DFT results

The etch step (*Si)SiCl3 + H(g) → *Si• + SiHCl3(g) (H• breaking the last Si-Si back bond; once the site has reacted with 2 Cl2) on Si0.5Ge0.5(100)-(2×1) with one Cl per dimer atom (at a site where one Si atom starts bonded to Cl at 2.05, Cl at 2.06, Cl at 2.06, Si at 2.46 Å, 1.22 nm² cell) was studied in r2SCAN+rVV10 (remark: includes the strain of a crowded layer; one random arrangement of the alloy; the saddle covers only part of the step), where its Si-H distance at the transition state (a bond that the reaction forms) equals 1.96 Å, its Si-Si distance at the transition state (a bond that the reaction breaks) equals 2.47 Å and its lower bound on the transition state's imaginary frequency equals 291 cm-1.